{"formula": "α-cristobalite SiO2(101) with 4.9 single silanols per nm²", "case": "etch step (*O)2(*S)SiF + H(g) → (*O)2SiHF + *S• (H• breaking the Si-S back bond, from the Si side; S in place of one of the site's O neighbours), 1.63 nm² cell", "xc": "HSE06-D3(BJ)//r2SCAN+rVV10 with a CCSD(T) cluster correction", "remark": "this method missed its lab check on barriers; a lower path may exist; semilocal DFT tends to lower or remove radicals' barriers", "E_act (adsorbed reactants → TS) [eV]": 0.54, "relative TS energy (separated reactants = 0) [eV]": 0.54, "reverse activation barrier [eV]": 0.22, "overall activation barrier ΔE‡ (largest uphill difference between any state and a subsequent one) [eV]": 0.54}
{"formula": "monoclinic HfO2", "case": "defect pair of Y incorporated on the Hf sublattice and interstitial H, total magnetic moment 0 μB for q = 0 and 1 μB for q = -1", "xc": "DD-r2SCAN", "remark": "one charge is never the lowest (negative U); such values missed their lab check", "E_abs for electron photoemission to the conduction band from q = -1 (vertical) [eV]": 1.59}